DFT results

We ran r2SCAN+rVV10 on orthorhombic Sr2Au2Bi (#71) and found that its imaginary dielectric function ε_2 (interband only) at 0.5 eV is 6.3, its imaginary dielectric function ε_2 (interband only) at 0.75 eV is 6.2, its imaginary dielectric function ε_2 (interband only) at 1 eV is 9.1, its imaginary dielectric function ε_2 (interband only) at 1.25 eV is 12, its imaginary dielectric function ε_2 (interband only) at 1.5 eV is 18 and its imaginary dielectric function ε_2 (interband only) at 2 eV is 19.
We ran r2SCAN meta-GGA on orthorhombic La6Zn5 (#71) and found that its imaginary dielectric function ε_2 (interband only) at 3 eV is 8.1 and its imaginary dielectric function ε_2 (interband only) at 5 eV is 4.9.
We ran r2SCAN meta-GGA on hexagonal Sc3Pt3CuGe2 (#189) and found that its imaginary dielectric function ε_2 (interband only) at 3 eV is 15 and its imaginary dielectric function ε_2 (interband only) at 5 eV is 8.3.
When TiCo2Cu (Fm-3m) is calculated with r2SCAN meta-GGA, the imaginary dielectric function ε_2 (interband only) at 3 eV is 22 and the imaginary dielectric function ε_2 (interband only) at 5 eV is 8.5.
We ran r2SCAN meta-GGA on Mg2Rh3In2 (R-3m) and found that its imaginary dielectric function ε_2 (interband only) at 0.5 eV is 56, its imaginary dielectric function ε_2 (interband only) at 0.75 eV is 47, its imaginary dielectric function ε_2 (interband only) at 1 eV is 28, its imaginary dielectric function ε_2 (interband only) at 1.25 eV is 19, its imaginary dielectric function ε_2 (interband only) at 1.5 eV is 20 and its imaginary dielectric function ε_2 (interband only) at 2 eV is 14.
When Sc4NiPt2Zn (R-3m) is calculated with r2SCAN meta-GGA, the imaginary dielectric function ε_2 (interband only) at 3 eV is 6.7 and the imaginary dielectric function ε_2 (interband only) at 5 eV is 12.
We ran r2SCAN+rVV10 on monoclinic BaBi2Sb (#12) and found that its imaginary dielectric function ε_2 (interband only) at 0.5 eV is 33, its imaginary dielectric function ε_2 (interband only) at 0.75 eV is 32, its imaginary dielectric function ε_2 (interband only) at 1 eV is 27, its imaginary dielectric function ε_2 (interband only) at 1.25 eV is 31, its imaginary dielectric function ε_2 (interband only) at 1.5 eV is 23 and its imaginary dielectric function ε_2 (interband only) at 2 eV is 19.
When tetragonal BaPt2In2 (#139) is calculated with r2SCAN meta-GGA, the imaginary dielectric function ε_2 (interband only) at 0.5 eV is 42, the imaginary dielectric function ε_2 (interband only) at 0.75 eV is 45, the imaginary dielectric function ε_2 (interband only) at 1 eV is 44, the imaginary dielectric function ε_2 (interband only) at 1.25 eV is 22, the imaginary dielectric function ε_2 (interband only) at 1.5 eV is 19 and the imaginary dielectric function ε_2 (interband only) at 2 eV is 9.8.